- WZ InP, (11$\bar{2}$0) slab, film thickness 14.7 Å: DFT-PBE conduction band minimum below the vacuum level 4.18 eV; vs measured: InP (F-43m): electron affinity = 4.35 eV
- GaB$_{2}$As$_{3}$ [Imm2, orthorhombic], (100) slab, film thickness 7.2 Å: DFT (r2SCAN) conduction band minimum below the vacuum level 4.56 eV
- ordered Ga$_{0.6}$Al$_{0.4}$Sb [R3m, rhombohedral], (11$\bar{2}$0) slab, film thickness 8.7 Å: LAK conduction band minimum below the vacuum level 3.89 eV
- wurtzite InN [P63mc], (10-10) surface, 6.1 Å film: DFT-PBEsol conduction band minimum below the vacuum level 4.62 eV; vs measured: InN (P63mc): electron affinity = 5.8 eV
- 4H-CdI$_{2}$, 2D sheet, layer number N = 1: HSE06@PBE conduction band minimum below the vacuum level 3.56 eV
- ordered GaSe$_{0.5}$S$_{0.5}$ [P6$_{3}$mc, hexagonal], 2D sheet, layer number N = 1: DFT (LDA) (remark: doubtful) conduction band minimum below the vacuum level 3.74 eV
- Ga$_{2}$AlAs$_{3}$ [Imm2, orthorhombic], (010) slab, film thickness 18.1 Å: DFT (r2SCAN) conduction band minimum below the vacuum level 4.16 eV
- thortveitite-type Mg2As2O7 [C2/m], (110) surface, 15.5 Å film: hybrid DFT (HSE06) conduction band minimum below the vacuum level 3.99 eV
- GaAlNAs [R3m, rhombohedral], (11$\bar{2}$0) slab, film thickness 5.4 Å: DFT-PBEsol conduction band minimum below the vacuum level 4.74 eV
- K$_{2}$Se$_{3}$ [Cmc2$_{1}$, orthorhombic], (110) slab, film thickness 12.0 Å: HSE06@PBE conduction band minimum below the vacuum level 3.06 eV
- MoSe2, sheet: DFT (r2SCAN) conduction band minimum below the vacuum level 4.05 eV
- Bi$_{2}$Sb$_{2}$Se$_{3}$STe$_{2}$ [Pm, monoclinic], 2D sheet, layer number N = 1: PBE+D3 (remark: doubtful) conduction band minimum below the vacuum level 4.62 eV